DFT results

amorphous InGaZnO4 of low density (4.75 g/cm³), Ga atom (bonded to 4 O; 3.31 Å from the defect) at an O vacancy (charge +2; the missing O was bonded to 1 In, 1 Ga and 1 Zn; nearest metals Zn at 2.0 Å, In at 2.3 Å, Ga at 2.9 Å, Zn at 3.2 Å and Ga at 3.3 Å) / r2SCAN (remark: not checked against measurements; a learned potential made the glass; without the cell's charged background, about 0.2 eV higher per unit of positive charge; with the core hole its sign may differ) / Ga 1s binding energy shift in the initial-state approximation, relative to the Ga mean in the pristine film 0.82 eV / initial-state Ga 1s core-level shift (CLS) from the same atom's binding energy in the pristine structure 0.24 eV